When the (10-10) surface of SrSn2Se3 in P-3m1 (3.7 Å film) is calculated with HSEsol, the conduction band minimum below the vacuum level is 3.99 eV. When the (10-11) face of AlP3 in R-3m (film thickness 10.2 Å) is calculated with rev-vdW-DF2, the conduction band minimum below the vacuum level is 4.26 eV. When the (100) face of CdHg2S3 in Imm2 (film thickness 10.4 Å) is calculated with DFT (PBEsol), the conduction band minimum below the vacuum level is 4.84 eV. When the (101) face of Rb2PoCl6 in I4/m (film thickness 6.0 Å) is calculated with HSEsol, the conduction band minimum below the vacuum level is 3.09 eV. We ran DFT (LDA) on the (100) surface of BeZn4Se3Te2 in Imm2 (4.0 Å film) and found that its conduction band minimum below the vacuum level is 3.64 eV. We ran r²SCAN+D4 on the (11-20) face of AcGaF6 in R-3m (film thickness 10.7 Å) and found that its conduction band minimum below the vacuum level is 2.34 eV. We ran DFT (r2SCAN) on the (010) face of SrCuTaS4 in P21/m (film thickness 8.3 Å) and found that its conduction band minimum below the vacuum level is 3.64 eV. We ran DFT (PBEsol) on the (010) face of CsSnFBr2 in P21/m (film thickness 6.6 Å) (remark: doubtful: the cells may differ in a second way, such as a distortion that only some of them made, so their differences needn't come from the stated change) and found that its conduction band minimum below the vacuum level is 2.58 eV.